compound; case; functional; remark; result
(111) surface of copper, initially bare, with 6.1 chlorine atoms added per square nanometer; recoil ejection of CuCl from the surface, CuCl incl. shared ligands, outward surface-normal recoil of 6.766 eV (one trajectory), 9 Cu-Cu and 2 Cl-Cu surface bonds, Cu 1.86 Å below the top atom, 0.66 nm² cell, 0 K; r2SCAN molecular dynamics; -; "max. CuCl restoring force 1.77 eV/Å; outward normal displacement Δz of CuCl at the force maximum 0.630 Å; polar emission angle of CuCl on clearing the surface 29 °; surface-parallel component of the CuCl translational energy at escape 0.15 eV; kinetic part of the CuCl rovibrational energy at escape 0.24 eV; lattice kinetic energy as the departing CuCl clears the slab 0.69 eV"
Mo substituting for Ni at the coincidence interface of NiAl(110) with Ru(0001); one solute atom per 0.93 nm², matched at 8:15 surface cells, rotated by 30°, Ru strained by -0.2% and -2.2%; RPBE; "the same calculation in r2SCAN missed its lab check; an idealized interface, with no sites tried inside the Ru; the conductor would break within itself first"; change in ideal work of separation per segregant atom, Rice-Wang thermodynamic model, segregant on the Ru fracture surface (negative if embrittling) 1.09 eV